DFT results

DFT (r2SCAN) predicts that neutral O_i in orthorhombic BaUSi2O8 (space group Cmcm, No. 63) (24-atom cell) (remark: doubtful) has a total magnetic moment per cell of 1.999 μ_B.
DFT (PBEsol) predicts that a (11-20)-oriented film of Ti6GaN (about 12 Å thick (on the ordered crystal's own axes), with Sn for the outermost Ti) has an electronic density of states near the Fermi level (within about 0.2 eV) of 0.962 states/eV per atom, an electron spin polarization in an energy window around E_F of 4.37 % and a maximum local spin moment of 0.399 μ_B.
DFT (r2SCAN) gives a (110) slab of tetragonal Fe4NiAl5 (space group P4/mmm, No. 123) (4.0 Å film) an electron work function of 4.5 eV.
hybrid DFT (HSE06) gives a (110) slab of orthorhombic SrScAgSSe2 (space group Cmcm, No. 63) (7.7 Å film) an average nearest-neighbor distance of 2.625 Å, a film thickness measured between the outermost atomic centers of 8.024 Å and a minimum nearest-neighbour distance of 2.485 Å.
rVV10 gives H_O (site 3 of 3) in rhombohedral Ta2Cr2O11 (space group R-3m, No. 166) (1 in 22) (remark: doubtful: differences from other cells or methods may come from unequal k-meshes, smearings or other settings) a maximum local spin moment of 0.719 μ_B.
DFT (r2SCAN) predicts that a (10-10) slab of rhombohedral CdCN2 (space group R-3m, No. 166) (6.1 Å film) has a surface energy σ of 0.8 J/m2.
r2SCAN+SOC gives Sn_S (next to 2 Cu and 2 Ge) in orthorhombic Cu2GeS3 (space group Imm2, No. 44) (1 in 15) (remark: doubtful: the average over energy may be far from the value at the Fermi level itself, and can even change the other way) an electronic density of states near the Fermi level (within about 0.4 eV) of 0.164 states/eV per atom.
optPBE-vdW gives W substituting for Hf (site 1 of 2) in CaHf3Pd12 (space group P4/mmm) (1 in 6) a ΔE_sub of 3.9 eV.
r2SCAN+SOC gives rhombohedral Sc2InS (space group R3m, No. 160) an electronic density of states near the Fermi level (within about 0.2 eV) of 0.508 states/eV per atom and a mean Fermi speed of 3.716 10⁵ m/s.
PET-MAD-S 1.6 (machine-learned potential) gives neutral Vac_Au (site 3 of 3) in monoclinic HfAu5 (space group C2/m, No. 12) (36-atom cell, Au-rich) a formation enthalpy of 1.0 eV.
hybrid DFT (HSE06) predicts that the (100) surface of InGaAl3P5 (space group Imm2) (7.8 Å film) has a calculated electronic band gap of 1.9 eV.
MACE-MPA-0 (machine-learned potential) predicts that the (10-10) surface of WCo (space group R-3m) (4.6 Å film) has a surface energy σ of 2.3 J/m2.
AM05 predicts that orthorhombic Sr2ZnSb2 (space group Ibam, No. 72) (remark: doubtful: it includes the strain energy of another functional's geometry) has a formation enthalpy of -0.9 eV per atom.
DFT (PBEsol) predicts that a (001) slab of orthorhombic TiWSi (space group Pnma, No. 62) (8.0 Å film) has a surface energy σ of 2.7 J/m2.
hybrid DFT (HSE06) predicts that a (110) slab of tetragonal Ru2PtNiAl4 (space group P4/mmm, No. 123) (6.4 Å film) has an electron work function of 4.8 eV.
HSEsol predicts that Al_Zn in rhombohedral Sr3ZnN (space group R-3m, No. 166) (1 in 7) has an electronic density of states near the Fermi level (within about 0.4 eV) of 0.568 states/eV per atom.
SevenNet-0 (machine-learned potential) gives a (110) slab of tetragonal FeCo4Al5 (space group P4/mmm, No. 123) (8.0 Å film) a surface energy σ of 2.0 J/m2.
r2SCAN+SOC predicts that the (10-10) surface of Mg2Ir3Sb (space group P-3m1) (7.7 Å film) has an electron work function of 4.2 eV.
r2SCAN+rVV10 gives a 2D sheet of monoclinic TaSnSSe3 (space group Pm, No. 6) (1 layer) (remark: doubtful) an electron work function of 5.3 eV.
DFT (r2SCAN) predicts that neutral Al_i in tetragonal Ca2IrPt3Al4 (space group P-4m2, No. 115) (30-atom cell, from the pure elements) has a formation enthalpy of 2.1 eV.
hybrid DFT (HSE06) gives neutral Vac_Ir (site 2 of 2) in orthorhombic CrIr3 (space group Pmmn, No. 59) (32-atom cell) an electronic density of states near the Fermi level (within about 0.4 eV) of 0.634 states/eV per atom.
DFT (r2SCAN) predicts that a (010) slab of orthorhombic SrPd2Bi (space group Pna2_1, No. 33) (9.7 Å film) has a calculated electronic band gap of 0.0 eV.
SOGGA11 predicts that Sn_Sb in trigonal Ba3NiSb2O9 (space group P-3m1, No. 164) (1 in 4) (remark: doubtful: the moment doesn't fit the electron count, so bands are partly filled on this k-mesh) has a total magnetic moment per cell of 3.187 μ_B and a maximum local spin moment of 1.639 μ_B.
r2SCAN+D3(BJ) gives As_Se in stannite Cu2CdSnSe4 (space group I-42m, No. 121) (1 in 16) (remark: doubtful: it includes the strain energy of another functional's geometry) a ΔE_sub of 1.1 eV.
DFT (LDA) gives VNi (space group P4/nmm) an electronic density of states near the Fermi level (within about 0.4 eV) of 0.982 states/eV per atom.
DFT (LDA) predicts that a (100) slab of tetragonal FePdP (space group P4/nmm, No. 129) (9.0 Å film) (remark: doubtful) has an electron work function of 5.1 eV.
DFT (PBEsol) gives a (11-20) slab of rhombohedral Ru (space group R-3m, No. 166) (5.4 Å film) a surface energy σ of 3.6 J/m2.
hybrid DFT (HSE06) gives neutral Cl_i in rhombohedral Na3InCl6 (space group R3, No. 146) (30-atom cell) a calculated widest band gap in the vicinity of the Fermi level of 2.410 eV, a calculated energy gap between occupied and unoccupied states of 2.410 eV, a total magnetic moment per cell of 1 μ_B and a maximum local spin moment of 0.435 μ_B.
DFT (r2SCAN) gives cubic SrGeF6 (space group Fm-3m, No. 225) a calculated electronic band gap of 7.3 eV.
DFT (LDA) gives a sheet of Sn3Se2S4 (space group P-1) (2 layers) a calculated min. direct gap of 1.169 eV.
DFT (r2SCAN) predicts that Pb substituting for Ag in Zr2Ag (space group I4/mmm) (1 in 9) has a lattice parameter a of 3.301 Å, a c-axis length of 11.92 Å, an average of the 12 shortest interatomic distances from the doping site of 3.183 Å and a ΔV_atom/V_atom of 1.603 %.
PBEsol+DMFT predicts that the (100) surface of MnPd8 (space group I4/mmm) (8.2 Å film) has a calculated electronic band gap of 0.0 eV.